First-principles data

MgHg3Se2Te2 (Cmm2), As substituting for Se, 1 in 8 by r²SCAN → cell parameter a 8.954 Å, b-axis length 8.938 Å, unit-cell edge length c 6.324 Å, average of the 4 shortest interatomic distances from the doping site 2.569 Å, per-atom volume change ΔV/V_0 -0.291 %